First-principles data

Zr<sub>2</sub>Pt<sub>3</sub>Al<sub>5</sub> [Cmc2<sub>1</sub>]
functional: r2SCAN meta-GGA
mean Bader atomic volume of zirconium: 14.6 Å^3
mean Bader atomic volume of platinum: 33.3 Å^3
mean Bader atomic volume of aluminum: 8.0 Å^3

LiFeSe4O10 [Pnc2]
functional: r²SCAN+U
mean Bader atomic volume of lithium: 3.2 Å^3
mean Bader atomic volume of iron: 7.8 Å^3
mean Bader atomic volume of selenium: 13.7 Å^3
mean Bader atomic volume of oxygen: 14.5 Å^3

VCoB2 [Pnma]
functional: r2SCAN meta-GGA
mean Bader atomic volume of vanadium: 8.5 Å^3
mean Bader atomic volume of cobalt: 9.9 Å^3
mean Bader atomic volume of boron: 7.8 Å^3

Pb<sub>4</sub>Sn<sub>2</sub>Sb<sub>2</sub>O<sub>13</sub> [Imm2]
functional: r2SCAN meta-GGA
mean Bader atomic volume of lead: 21.5 Å^3
mean Bader atomic volume of tin: 9.9 Å^3
mean Bader atomic volume of antimony: 8.9 Å^3
mean Bader atomic volume of oxygen: 13.4 Å^3

Au<sub>2</sub>SnTe<sub>3</sub> [C2/m]
functional: r²SCAN+rVV10
mean Bader atomic volume of gold: 25.9 Å^3
mean Bader atomic volume of tin: 24.6 Å^3
mean Bader atomic volume of tellurium: 34.0 Å^3

Sc<sub>6</sub>Ni<sub>16</sub>Si<sub>7</sub> G-phase
functional: r2SCAN meta-GGA
mean Bader atomic volume of scandium: 10.8 Å^3
mean Bader atomic volume of nickel: 13.2 Å^3
mean Bader atomic volume of silicon: 12.8 Å^3

PtRhTe<sub>4</sub> [P2/m]
functional: r²SCAN+rVV10
mean Bader atomic volume of platinum: 21.0 Å^3
mean Bader atomic volume of rhodium: 17.9 Å^3
mean Bader atomic volume of tellurium: 27.0 Å^3

CuNiCr<sub>4</sub>Se<sub>8</sub> [F-43m]
functional: r2SCAN meta-GGA
mean Bader atomic volume of copper: 14.8 Å^3
mean Bader atomic volume of nickel: 14.3 Å^3
mean Bader atomic volume of chromium: 10.5 Å^3
mean Bader atomic volume of selenium: 25.9 Å^3